Formula & Case & Theory & Remark & Result \\
\hline
Ti(0001) on PbWO$_4$(001) (scheelite type) & - & r²SCAN+rVV10 with HSE06 band edges & the interface didn't stay intact & φ$_{Bn}$ 1.08 eV \\
Pbcn W2C(101) on C2/m CuNbO3(110) & - & r²SCAN+rVV10 & - & shortest interatomic distance across the interface 1.93 angstrom; interface dipole Δ -0.88 eV \\
P4/mmm BaNb7O9(001) on Pmn21 Cu2HgSiSe4(010) & - & r²SCAN+rVV10 & - & shortest interatomic distance across the interface 3.06 angstrom; interface dipole Δ -3.68 eV \\
As_Si at the IrSi(001)/Si(111) interface & 0.65×10¹⁴ per cm² & r2SCAN & an idealized interface; this method failed its lab check & n-SBH shift relative to the undoped interface -0.25 eV \\
Ti(0001) on Bi$_2$O$_3$($\bar{1}$01) (bismite type) & - & r²SCAN+rVV10 & the interface didn't stay intact; this method failed its lab check & interfacial work of separation 4.82 J/m2; interfacial work of adhesion (bounded above by 2γ of the metal) 4.81 J/m2; contact angle (CA) 0 deg \\
As(0001) with an Al(111) overlayer & - & r²SCAN+rVV10 & - & interfacial work of separation 0.67 J/m2; shortest interatomic distance across the interface 2.65 angstrom; Φ(film) − Φ(substrate) -0.29 eV \\
a-SiO$_2$/largely crystalline HfO$_2$ stack with a dipole layer of ThO_x, 10.9×10¹⁴ cations cm⁻² & - & r²SCAN with HSE06's opening & a learned potential made the glass; this method failed its lab check & theoretical band gap E$_g$ of the slab 4.977 eV \\
Pd$_3$B(001) on SiC(110) [F$\bar{4}$3m] & - & r²SCAN+rVV10 with HSE06 band edges & this method failed a lab check: a barrier's change between two metals on one substrate & φ$_{Bn}$ 0.75 eV; φ$_{Bp}$ 1.47 eV \\
AgInS$_2$(110) with a CdGeAs$_2$(110) overlayer & - & r²SCAN+rVV10 & - & interfacial work of separation 1.24 J/m2; shortest interatomic distance across the interface 2.30 angstrom; interface dipole Δ -0.37 eV \\
interface between La and AlAs(001) & - & r2SCAN & - & γ$_{int}$ -2.38 J/m2 \\
Ia-3 Ho2O3(100) on P-1 HfZrO4(001) [baddeleyite (001)] & - & r²SCAN+rVV10 with HSE06 band edges & 4f levels left out & valence band offset E$_v$(film) − E$_v$(substrate) 0.75 eV; conduction band offset E$_c$(film) − E$_c$(substrate) 0.92 eV \\
AlGaAs (75% Al)–InGaAs (6.25% In) heterointerface grown on GaAs(110) & - & HSE06 with spin–orbit coupling & - & conduction band offset E$_c$(second layer) − E$_c$(first layer) -0.284 eV; valence band offset E$_v$(first layer) − E$_v$(second layer) -0.467 eV; theoretical E$_g$(first layer) 1.954 eV; theoretical E$_g$(second layer) 1.203 eV \\
Ge- or Si-site S at the SiO$_2$-on-Si$_{0.75}$Ge$_{0.25}$(001) interface & 1.66×10¹⁴ per cm² & r2SCAN & another sort of site lies lower; energies inside the oxide are probably several eV too high; a lone dopant may differ; an idealized interface; this method failed its lab check & ΔE (substituting for Ge in bulk Si$_{0.75}$Ge$_{0.25}$, relative to the main interface site) 0.96 eV; ΔE (substituting for Si in bulk Si$_{0.75}$Ge$_{0.25}$, relative to the main interface site) 1.06 eV; relative energy (substituting for Si in atomic layer 3 of Si$_{0.75}$Ge$_{0.25}$, vs. main interface site) 0.22 eV; relative energy (substituting for Ge in atomic layer 3 of Si$_{0.75}$Ge$_{0.25}$, vs. main interface site) 0.10 eV; relative energy (Si site in the 2nd atomic layer of Si$_{0.75}$Ge$_{0.25}$ vs. main interface site) 0.00 eV; energy with respect to the main interfacial site when replacing silicon in the first atomic layer of Si$_{0.75}$Ge$_{0.25}$ 3.85 eV \\
substitutional Pd on the Ti site at the C49-TiSi$_2$(131)/Si(111) interface & 1.3×10¹⁴ per cm² & r2SCAN & another sort of site lies lower; a nearly equal site gives another shift; an idealized interface; this method failed its lab check & interface segregation energy relative to bulk C49-TiSi$_2$ -1.88 eV; n-SBH shift relative to the undoped interface -0.13 eV \\
In(101) on B-terminated ScB$_2$(11$\bar{2}$1) (aluminium diboride type) & - & r²SCAN+rVV10 & - & interfacial work of separation 1.90 J/m2; interfacial work of adhesion (bounded above by 2γ of the metal) 1.03 J/m2; contact angle (CA) 0 deg; interface spacing 1.87 angstrom \\
Pm-3m YAg(110) on F-43m GaN(110) & - & r²SCAN+rVV10 & this method failed a lab check: work of separation & interfacial work of separation 2.44 J/m2 \\